DFT results

Within r2SCAN+rVV10, ScHf2Te4 [#12] is found to have a ΔHf of -1.07 eV per atom.

Within r2SCAN+U, SrMnF6 [#148] is found to have an electron eff. mass (ab plane) of 7.2 m₀ and an electron effective mass along [001] of 8.3 m₀.

Within r2SCAN+rVV10, RbAgCaCl4 [P21/m] is found to have a V/N of 27.6 Å^3/atom.

Within r2SCAN with spin–orbit coupling, YIn2CrS6 [#146] is found to have a magnetic anisotropy constant K of 0.0001 MJ/m³ and an E_MAE of 0.0001 meV per magnetic atom.